First-principles data

Compound & System & Theory & Result \\
\hline
first transition state in the aqueous cleavage of the Ge-O bond of Ge(GeH3)2(OH)-OGeH3 (a cluster model of germanium's native oxide) by acid hydrolysis with H3O⁺ & 3 further explicit waters, etchant at 1 mol/L, associative path; at this point: Ge-O forms & B3LYP-D4/C-PCM & Ge-O bond distance (bond to the leaving group) 1.910 angstrom; imaginary-mode frequency ν$_{i}$ (magnitude) 103 cm^-1; interatomic distance r(Ge-O) for the developing bond 3.081 angstrom; angle between the incoming and leaving groups at the reaction center 158 deg \\
transition state 3 of H$_{3}$O⁺-promoted hydrolytic cleavage of the Ge-O bond in the GeO$_{2}$ model cluster Ge(OH)$_{3}$-OGe(OH)$_{3}$, aqueous & 6 further explicit waters, etchant at 1 mol/L, associative path; at this point: H transfer & B3LYP-D4/C-PCM & Ge-O bond distance (bond to the leaving group) 2.024 angstrom; imaginary-mode frequency ν$_{i}$ (magnitude) 604 cm^-1 \\
the first transition state in the aqueous cleavage of the Ge-O bond of Ge(OGeH3)(OH)2-OGeH3 (a cluster model of GeO2) by HF2⁻ & 3 further explicit waters, etchant at 1 mol/L, associative path; at this point: Ge-F forms & B3LYP-D4/C-PCM & Ge-O bond distance (bond to the leaving group) 1.789 angstrom; imaginary-mode frequency ν$_{i}$ (magnitude) 97 cm^-1; interatomic distance r(Ge-F) for the developing bond 2.391 angstrom; angle between the incoming and leaving groups at the reaction center 174 deg \\